Calculated properties

* Sn diffusion along the fcc Rh Σ3[1-10](111) STGB: DFT-PBEsol (remark: the same calculation in r2SCAN missed its lab check) migration energy of the Sn–vacancy pair on Rh sites along [1-10] 1.88 eV, migration energy of the Sn–vacancy pair on Rh sites along [11-2] 1.88 eV